Calculated properties

## bare (001) surface of monoclinic HfO$_2$, etch step *HfBr2 + HBr(g) → *HfBr2-Br + H (on 1 O), where Br is shared with Hf (HBr splitting its H-Br bond; once the site has reacted with 2 HBr), 1.06 nm² supercell
r²SCAN+rVV10 results
remark: not checked against measurements; the surface is metastable, as it has a lower form
E$_{ads}$ of the reactant prior to reaction (more negative = stronger binding): -0.33 eV

## sphalerite (zinc monosulfide), chromium at the zinc position, total magnetic moment 3 μB for q = +1 and 4 μB for q = 0
HSE06 + one-dimensional multiphonon theory results
remark: such values missed their lab check badly, and real capture can be far faster
direct MPE hole capture cross section at room temperature (initial charge 0): 5.6e-16 cm²
direct MPE hole capture cross section at 150 K (initial charge 0): 1.9e-16 cm²
direct MPE hole capture cross section at 450 K (initial charge 0): 1e-15 cm²
direct multiphonon rate coefficient for hole capture at room temperature into the defect with initial charge q = 0: 6.4e-09 cm³/s
E$_a$(σ$_p$) near 300 K, q = 0 before capture: 0.04 eV